Simulation summary

* (112̄0) rhombohedral CdPbTe₂ surface in R3̄m, t_film = 6.6 Å: GGA-PBEsol (remark: doubtful: the gap is so narrow that the bands may be crossed or inverted) calculated band-gap energy 0.03 eV
* Pd3Li3Al2 in Pmm2, Ag substituting for Pd (site 1 of 2), 1 in 12: GGA-PBE ΔE_sub 0.81 eV
* orthorhombic Zn₂Mg₂CaBa in Amm2: WC density of states N(E) averaged over approximately E_F ± 0.4 eV 0.657 states/eV per atom
* (112̄0) rhombohedral PbSiGe₂ surface in R3m, t_film = 4.2 Å: GGA-PBE calculated band-gap energy 0.39 eV
* YSc2InN4 in I-4m2, neutral Sc vacancy (site 1 of 2), under -0.75% of biaxial strain in the (001) plane, 40-atom cell: HSE06 (remark: doubtful) net spin magnetic moment per cell 0.251 μB, highest spin moment of any atom 0.317 μB
* Pt₂GeSi, thin film exposing the (100) face, thickness t ≈ 7 Å (ordered-cell indices), Pb substitution at the outermost Ge sites: GGA-PBE calculated band-gap energy 0.00 eV
* cubic Mn₄ZnCaSe₈ in F4̄3m: MACE-MPA-0 (machine-learned potential) (remark: not the ground state) bulk elastic modulus 56 GPa
* orthorhombic MoZr₂HfB₈ in Pmmm, neutral point defect Mo_{Zr} (site 1 of 2), vs. pure elements, 24 atoms/cell: TPSS (remark: doubtful: it includes the strain energy of another functional's geometry) ΔE_f 2.22 eV
* calcite calcium carbonate: GGA-PBEsol formation energy from the elements -2.36 eV/atom [measured: formation enthalpy -288.4 kcal/mol (298 K)]
* orthorhombic Ti₃ZrSi₈ in Amm2, neutral point defect v_{Ti} (site 2 of 2), 36-atom host supercell: r²SCAN avg. 1NN radial relaxation around the defect (+ outward, − inward) -0.093 angstrom, maximum atomic displacement in the host lattice 0.182 angstrom
* EuLuV2Se8 in I-4m2: SevenNet-0 (machine-learned potential) ω_max(Γ) of the simulation cell 342.3 cm-1, mixing energy relative to EuVSe₄ and LuVSe₄ in the I41/amd structure 4.923 meV atom⁻¹
* cubic Ti₃ZrN₄ in Pm3̄m, vanadium atom occupying a Zr lattice site, substituted fraction x = 1/4: GGA-PBEsol density of states N(E) averaged over approximately E_F ± 0.4 eV 0.421 states/eV per atom